First-principles data

Crystal; Symmetry; Case; Method; Remark; Result
β-Si3N4; P63/m; Fe on Si's site, charge 0, spin 2, about Cs symmetry, nucleus: Si with 4 N at 1.73 to 1.74 Å, 3.02 Å from the atom with the most spin; HSE06; "the ground state is unsure; the isotropic part lacks core polarization"; "eigenvalue of A(²⁹Si) closest to zero -1.91 MHz; middle principal silicon-29 HFC value by magnitude -2.27 MHz; largest-magnitude principal value of the ²⁹Si hyperfine tensor -4.15 MHz"
aqueous conversion of [Ge(H2PO4)2(OH)2(H2O)] (trigonal bipyramidal, singlet, ligand bound by 2 phosphoryl O, protonated at phosphoryl O ×4) to [Ge(H2PO4)(H3PO4)(OH)3] (trigonal bipyramidal, singlet, ligand bound by 2 phosphoryl O, protonated at phosphoryl O ×5); -; "balanced by liquid water; ligand, in any protonation state: phosphate"; LC-ωPBE-D3(BJ)/SMD//B3LYP-D4 with no outer waters; not checked against measurements; Gibbs energy change under standard-state conditions at 25 °C 1.3 kJ mol⁻¹
the reaction CH2N* → HCN* + H* on Al/Ir-terminated IrAl(110); -; -; harmonic transition-state theory on rev-vdW-DF2; this method missed its lab check on barriers; "lg(k_fwd/s⁻¹) at 200 °C 1.9; lg(k_fwd/s⁻¹) at 300 °C 3.9; lg(k_fwd/s⁻¹) at 400 °C 5.3; log10 of the reverse reaction rate per site in s⁻¹ at unit coverages and 300 °C 4.2"
fragmentation pathway [InOF]⁺ → InF + [O]⁺ (gas phase); -; -; ωB97M-V//ωB97X-D3(BJ); not checked against measurements; dissociation energy D_0 5.99 eV